Calculated properties

formula  space group  case  theory  remark  E$_{strain}$ at tensile strain ε = 10.4% [meV per atom]  E$_{strain}$ at tensile strain ε = 10.7% [meV per atom]  E$_{strain}$ at tensile strain ε = 11% [meV per atom]
AlN  P6$_3$mc  ordered alloy with Si substituting for 1 of 8 N atoms, wurtzite structure, neutral Al8N7Si cell of symmetry P3m1, in tension along [0001], other stresses relaxed  r²SCAN  run without spin, though a magnetic state lies lower at the highest stress  105.1  110.8  115.6